We ran r2SCAN on V4AlSnC2 in P-6m2 and found that its density of states at the Fermi energy including spin-orbit interaction is 0.51 per eV per atom. When V4Ir5Ga in P4/mmm is calculated with r2SCAN, the density of states at the Fermi energy including spin-orbit interaction is 0.65 per eV per atom. When Zr6IrZn3 in P2_1/m, monoclinic is calculated with r2SCAN, the density of states at the Fermi energy including spin-orbit interaction is 0.73 per eV per atom and the cohesive energy including spin-orbit coupling is 4.77 eV atom⁻¹. When Y3Ir7B2 in R-3m, rhombohedral is calculated with r2SCAN, the density of states at the Fermi energy including spin-orbit interaction is 0.81 per eV per atom and the cohesive energy including spin-orbit coupling is 6.58 eV atom⁻¹. We ran r2SCAN on HfTi2Si in Cmcm and found that its density of states at the Fermi energy including spin-orbit interaction is 0.86 per eV per atom and its cohesive energy including spin-orbit coupling is 5.53 eV atom⁻¹. When Hf3Zr3ZnSb2 in P-62m, hexagonal is calculated with r2SCAN, the density of states at the Fermi energy including spin-orbit interaction is 0.44 per eV per atom. When Ba2Mg4Sn3Sb in P-4m2, tetragonal is calculated with r2SCAN, the density of states at the Fermi energy including spin-orbit interaction is 0.16 per eV per atom. We ran r2SCAN on Mg2TaPd9 in P4/mmm, tetragonal and found that its density of states at the Fermi energy including spin-orbit interaction is 0.64 per eV per atom. When Au5In in C2/m, monoclinic is calculated with r2SCAN, the density of states at the Fermi energy including spin-orbit interaction is 0.31 per eV per atom. When Zr6SiBi2 in P-62m is calculated with r2SCAN, the density of states at the Fermi energy including spin-orbit interaction is 0.36 per eV per atom. We ran r2SCAN on Ag3Au4Zn4 in P-1, triclinic and found that its density of states at the Fermi energy including spin-orbit interaction is 0.24 per eV per atom. When La2Sc3Pt4 in P2_1/c, monoclinic is calculated with r2SCAN, the density of states at the Fermi energy including spin-orbit interaction is 0.73 per eV per atom and the cohesive energy including spin-orbit coupling is 5.68 eV atom⁻¹.